Simulation summary

* wurtzite GaN [P63mc], N on Ga's site, charge +3, spin 1/2, about Cs symmetry, nucleus: Ga with 4 N at 1.93 to 1.97 Å, 4.96 Å from the atom with the most spin: HSE (remark: rough, as it's sensitive to the k-mesh; the isotropic part lacks core polarization) isotropic hf interaction constant a of ⁶⁹Ga -3.95 MHz, axial hyperfine coupling constant b of ⁶⁹Ga (with A∥ = a + 2b) 0.37 MHz